DFT results

Ni₂Pt₄Cu₅ [#10] was studied in r²SCAN, where its abs(m_spin) on Ni (SOC) equals 0.89 μ_B.

Rb₂MgU₂Se₆ [#12] was studied in r²SCAN+rVV10, where its abs(m_spin) on U (SOC) equals 1.88 μ_B and its net μ_spin (SOC) equals 3.78 μB per formula unit.

Fe₆RhPt₅ [#71] was studied in r²SCAN, where its abs(m_spin) on Fe (SOC) equals 3.29 μ_B, its abs(m_spin) on Rh (SOC) equals 0.79 μ_B, its abs(m_spin) on Pt (SOC) equals 0.41 μ_B and its net μ_spin (SOC) equals 21.78 μB per formula unit.

Within r²SCAN, Sc₄CBi₂ [#139] is found to have an abs(m_spin) on Sc (SOC) of 0.13 μ_B and a net μ_spin (SOC) of 1.03 μB per formula unit.

Within r²SCAN, KNaAmF₆ [#2] is found to have an abs(m_spin) on Am (SOC) of 4.34 μ_B and a net μ_spin (SOC) of 4.81 μB per formula unit.

Mn2VI6 [C2/m] was studied in r²SCAN+U+rVV10, where its abs(m_spin) on Mn (SOC) equals 4.63 μ_B and its abs(m_spin) on V (SOC) equals 2.71 μ_B.

VMoPt₄ [#123] was studied in r²SCAN, where its abs(m_spin) on V (SOC) equals 1.29 μ_B.

Ba₂PuHfO₆ [#148] was studied in r²SCAN+U, where its abs(m_spin) on Pu (SOC) equals 3.38 μ_B and its net μ_spin (SOC) equals 3.83 μB per formula unit.

Within r²SCAN+U, CrAm2TaO6 [C2/m] is found to have an abs(m_spin) on Cr (SOC) of 2.25 μ_B, an abs(m_spin) on Am (SOC) of 5.91 μ_B and a net μ_spin (SOC) of 10.70 μB per formula unit.

CaAuBr₄ [#14] was studied in r²SCAN+rVV10, where its abs(m_spin) on Au (SOC) equals 0.37 μ_B.

Within r²SCAN+U, Ba₂CeSbO₆ [#12] is found to have an abs(m_spin) on Ce (SOC) of 0.92 μ_B and a net μ_spin (SOC) of 0.99 μB per formula unit.

Within r²SCAN, Ba₂CePuO₆ [#14] is found to have an abs(m_spin) on Pu (SOC) of 3.34 μ_B and a net μ_spin (SOC) of 3.83 μB per formula unit.